{"compound": "Co2 Fe1 Ni4 Pt1", "space_group": "P-4m2", "method": "DFT (PBEsol)", "calculated VBM–CBM gap [eV]": 0.00}